{"compound": "β-Si3N4(0001) with 6.0 OH and 6.0 NH per nm², carrying the product of O-H* + Ru(dmpd)2 → O-Ru(dmpd)* + Hdmpd", "system": "reaction Ru(dmpd)* + H2 → RuH* + Hdmpd, 1.50 nm² surface unit cell", "method": "optB88-vdW//r2SCAN+rVV10", "remark": "not checked against measurements; a spin crossing wasn't calculated; the precursor's own reaction is doubtful; the saddle may be that of another motion; the slab has a lower form", "activation barrier relative to the adsorbed state [eV]": 0.33, "ETS relative to the separated reactants [eV]": 0.15}
{"compound": "amorphous Al2O3 with 7.2 OH/nm²", "system": "reaction Ru(acac)2(CO)2 → Ru(acac)2(CO)* + CO (Ru(acac)2(CO)2 = bis(acetylacetonato)dicarbonylruthenium), 2.22 nm² surface unit cell", "method": "rev-vdW-DF2//r2SCAN+rVV10", "remark": "r2SCAN+rVV10 missed its lab check on barriers; a higher saddle may lie on the way; an unconfirmed saddle; one patch of a glass that a learned potential made; the slab has a lower form", "activation barrier relative to the adsorbed state [eV]": 2.18, "ETS relative to the separated reactants [eV]": 0.87}
{"compound": "O-terminated TiN(111) with 1 ML O on the sites of the next N layer and H on 1/3 of the O atoms", "system": "reaction O-H* + Hf(OiPr)4 → O-Hf(OiPr)3* + iPrOH (Hf(OiPr)4 = tetraisopropoxohafnium), 1.62 nm² surface unit cell", "method": "r2SCAN+rVV10", "remark": "this method missed its lab check on barriers; a lower path may exist", "activation barrier relative to the adsorbed state [eV]": 0.11, "ETS relative to the separated reactants [eV]": -2.75}
{"compound": "(110)-oriented Mo with a (2×1) superstructure of O in threefold hollows (one O per two surface Mo atoms)", "system": "reaction MoF6 → MoF5* + F*, 1.12 nm² surface unit cell", "method": "optB88-vdW//r2SCAN+rVV10", "remark": "r2SCAN+rVV10 missed its lab check on barriers; from a constrained structure, not a true saddle; includes a rearrangement of the surface; its electronic state is in doubt", "activation barrier relative to the adsorbed state [eV]": 0.54}
{"compound": "clean (0001) facet of Co", "system": "reaction MoCl5 → MoCl4* + Cl* at a full inhibitor layer of butylphosphonic acid (bound by BuPO3H2 → PC4H10O3* + ½ H2; 5.4 per nm²), 1.47 nm² surface unit cell", "method": "r2SCAN+rVV10", "remark": "not checked against measurements; a surface atom is drawn up, over an unknown barrier; from a constrained structure, not a true saddle; the adsorbed precursor is ionized, so this holds only at about one per cell; the true top may be higher", "activation barrier relative to the adsorbed state [eV]": 3.08}
{"compound": "amorphous MoO3 with 4.1 OH per nm² (a model of molybdenum's native oxide), carrying the product of Ru(cymene)(chd) → Ru(cymene)* + chd", "system": "reaction Ru(cymene)* + H2 → RuH(cymene)* + H* (with that H on an atom that held the fragment), 1.46 nm² surface unit cell", "method": "r2SCAN+rVV10", "remark": "not checked against measurements; a lower path may exist; from a constrained structure, not a true saddle; includes a rearrangement of the surface; one patch of a glass that a learned potential made; the precursor's own reaction is doubtful", "activation barrier relative to the adsorbed state [eV]": 0.35}
{"compound": "clean (0001) facet of Ru", "system": "reaction [C2H5O]* + RuCp2 → C5H5* + [C2H5O]Ru(C5H5) (RuCp2 = bis(cyclopentadienyl)ruthenium) at a full inhibitor layer of ethanol (bound by EtOH → C2H5O* + ½ H2; 5.7 per nm²), 1.57 nm² surface unit cell", "method": "r2SCAN+rVV10", "remark": "not checked against measurements; a lower path may exist; from a constrained structure, not a true saddle", "activation barrier relative to the adsorbed state [eV]": 3.55}
{"compound": "clean (110) facet of W", "system": "reaction [C7H17NO2Si]H* + Hf(NMe2)4 → [C7H17NO2Si]Hf(NMe2)3* + HNMe2 (Hf(NMe2)4 = tetrakis(dimethylamido)hafnium) at a full inhibitor layer of (3-aminopropyl)triethoxysilane (bound by APTES → SiC7H18NO2* + C2H5O*; 1.3 per nm²), 1.48 nm² surface unit cell", "method": "optB88-vdW//r2SCAN+rVV10", "remark": "not checked against measurements; its electronic state is in doubt; the reference layer relaxed to a lower form", "activation barrier relative to the adsorbed state [eV]": 0.85}
{"compound": "4H-SiC(0001), with one OH on each top Si atom", "system": "reaction O-H* + Ru(PhEt)(Et-chd) → O-Ru(Et-chd)(PhEt·H)* (Ru(PhEt)(Et-chd) = (1-ethyl-1,4-cyclohexadiene)(ethylbenzene)ruthenium), 0.98 nm² cell", "method": "r2SCAN+rVV10", "remark": "this method missed its lab check on barriers; a lower path may exist; crowded by its periodic images; on the hexagonally stacked one of this polytype's two terraces", "activation barrier relative to the adsorbed state [eV]": 2.24, "ETS relative to the separated reactants [eV]": 1.34}
{"compound": "amorphous HfO2 with 6.7 OH/nm²", "system": "reaction SiMe3(NHSiMe3) → SiMe3* + NHSiMe3* (with one of the surface's OH pulled off it and onto the Si, so that the unit has no bond to the surface; SiMe3(NHSiMe3) = hexamethyldisilazane), 1.19 nm² surface unit cell", "method": "ωB97M-V//r2SCAN+rVV10", "remark": "r2SCAN+rVV10 missed its lab check on barriers; one patch of a glass that a learned potential made", "activation barrier relative to the adsorbed state [eV]": 1.11, "ETS relative to the separated reactants [eV]": -0.03}
{"compound": "Si0.5Ge0.5(100)-2×1 surface with one hydrogen atom bonded to each end of every dimer", "system": "reaction Si-H* + HfCp(NMe2)3 → Si-Hf(C5H5)(NMe2)2* + HNMe2 (HfCp(NMe2)3 = (cyclopentadienyl)tris(dimethylamido)hafnium), 1.22 nm² surface unit cell", "method": "optB88-vdW//r2SCAN+rVV10", "remark": "r2SCAN+rVV10 missed its lab check on barriers; one random arrangement of the alloy", "activation barrier relative to the adsorbed state [eV]": 0.61, "ETS relative to the separated reactants [eV]": -0.25}
{"compound": "Si(100)-(2×1):NH2,H (one pair per dimer, NH2 confined to one side of the dimer row)", "system": "reaction N-H* + Hf(MeCp)2Me(OMe) → N-Hf(MeCp)2Me* + MeOH (Hf(MeCp)2Me(OMe) = methoxo(methyl)bis(methylcyclopentadienyl)hafnium), 1.18 nm² surface unit cell", "method": "HSE06-D3(BJ)//r2SCAN+rVV10", "remark": "r2SCAN+rVV10 missed its lab check on barriers; a lower path may exist; crowded by its periodic images", "activation barrier relative to the adsorbed state [eV]": 1.11}
{"compound": "fluorine-functionalized amorphous SiO2 at a coverage of 4.1 F/nm²", "system": "reaction MoOCl4 → MoOCl3* + Cl*, 1.45 nm² surface unit cell", "method": "optB88-vdW//r2SCAN+rVV10", "remark": "r2SCAN+rVV10 missed its lab check on barriers; one patch of a glass that a learned potential made; the slab has a lower form", "activation barrier relative to the adsorbed state [eV]": 2.76, "ETS relative to the separated reactants [eV]": 1.90}
{"compound": "clean (100) facet of Cu", "system": "reaction Ru(EtCp)2 → C14H17Ru* + H* (by C-H scission; Ru(EtCp)2 = bis(ethylcyclopentadienyl)ruthenium) at a full inhibitor layer of aniline (bound by aniline → C6H6N* + ½ H2; 3.9 per nm²), 1.01 nm² surface unit cell", "method": "rev-vdW-DF2//r2SCAN+rVV10", "remark": "not checked against measurements; crowded by its periodic images", "activation barrier relative to the adsorbed state [eV]": 2.97}
{"compound": "amorphous WO3 with 4.1 OH per nm² (a model of tungsten's native oxide), carrying the product of MoO2(acac)2 → MoO2(acac)* + acac*", "system": "reaction MoO2(acac)* + H2 → MoHO2* + Hacac, 1.46 nm² surface unit cell", "method": "rev-vdW-DF2//r2SCAN+rVV10", "remark": "not checked against measurements; one patch of a glass that a learned potential made; the precursor's own reaction is doubtful", "activation barrier relative to the adsorbed state [eV]": 1.11, "ETS relative to the separated reactants [eV]": 1.03, "ΔE, separated reactants → adsorbed products [eV]": 0.90}
{"compound": "AlN(0001), with NH2 on three in four of the top Al atoms and NH3 on the rest, carrying the product of N-H* + Mo(NMe2)4 → N-Mo(NMe2)3* + HNMe2", "system": "reaction Mo(NMe2)3* + H2 → MoH(NMe2)2* + HNMe2, 1.00 nm² surface unit cell", "method": "rev-vdW-DF2//r2SCAN+rVV10", "remark": "not checked against measurements; its electronic state is in doubt; the polar slab has an unscreened field; the precursor's own reaction is doubtful; the reference surface relaxed to a lower form", "activation barrier relative to the adsorbed state [eV]": 1.22, "ETS relative to the separated reactants [eV]": 1.12, "E(separated products) − E(separated reactants) [eV]": 0.09}
{"compound": "hydroxylated monoclinic ZrO2(-111) facet bearing 4.5 bridging OH groups per square nanometer", "system": "reaction Ru(acac)2(CO)2 → Ru(acac)(CO)2* + acac* (Ru(acac)2(CO)2 = bis(acetylacetonato)dicarbonylruthenium), 1.33 nm² surface unit cell", "method": "HSE06-D3(BJ)//r2SCAN+rVV10", "remark": "r2SCAN+rVV10 missed its lab check on barriers; a higher saddle may lie on the way; crowded by its periodic images; includes a rearrangement of the surface; the adsorbed molecule has a nearly broken bond", "activation barrier relative to the adsorbed state [eV]": 1.26}
{"compound": "disordered RuO2 adlayer on Ru(0001) with surface OH coverage of 3.8 per nm² (model of native RuOx on Ru)", "system": "reaction O-H* + Mo(NtBu)2(NMe2)2 → O-Mo(NtBu)2(NMe2)* + HNMe2 (Mo(NtBu)2(NMe2)2 = bis(tert-butylimido)bis(dimethylamido)molybdenum), 1.57 nm² surface unit cell", "method": "optB88-vdW//r2SCAN+rVV10", "remark": "r2SCAN+rVV10 missed its lab check on barriers; a lower path may exist; includes a change of the surface's moments; its electronic state is in doubt; one patch of a glass that a learned potential made", "activation barrier relative to the adsorbed state [eV]": 0.74}